DFT results

With DFT (r2SCAN), we obtain for the (0001) surface of CoTiO3 (R-3) an E$_{ad}$ of H using r²SCAN of 0.377 eV.
Calculations on the (010) facet of orthorhombic ZnIr$_3$ (#44) with DFT (r2SCAN) yield an E$_{ad}$ of H using r²SCAN of -0.755 eV.
With DFT (r2SCAN), we obtain for the (110) facet of cubic Al$_8$Fe$_5$ (#217) an E$_{ad}$ of H using r²SCAN of -0.35 eV, a *CH$_3$ adsorption energy ΔE from r2SCAN of 0.68 eV and an atomic hydrogen adsorption energy minus CH$_3$ adsorption energy from the r²SCAN meta-GGA of -1.03 eV.
With DFT (r2SCAN), we obtain for the (012) facet of monoclinic Mn$_3$MoB$_4$ (#6) an E$_{ad}$ of H using r²SCAN of -0.62 eV.
With DFT (r2SCAN), we obtain for the (021) surface of Ca3Pd3Hg (Cmcm) an E$_{ad}$ of H using r²SCAN of -0.53 eV, an E$_{ad}$ of O using r²SCAN of -1.11 eV and a difference in adsorption energies (H minus O) at the r²SCAN level of 0.58 eV.
Calculations on orthorhombic Al$_5$Rh$_3$La$_2$ (#72) with DFT (r2SCAN) yield an E$_{ad}$ of H using r²SCAN of -0.47 eV, an E$_{ad}$ of S using r²SCAN of -2.497 eV and a difference in adsorption energies (H minus S) at the r²SCAN level of 2.03 eV.
With DFT (r2SCAN), we obtain for the (001) facet of tetragonal HgWTi$_2$ (#123) an E$_{ad}$ of H using r²SCAN of -0.86 eV.
With DFT (r2SCAN), we obtain for the (010) facet of monoclinic Co$_7$Fe$_3$ (#12) an E$_{ad}$ of H using r²SCAN of -0.62 eV, an E$_{ad}$ of S using r²SCAN of -2.33 eV and a difference in adsorption energies (H minus S) at the r²SCAN level of 1.71 eV.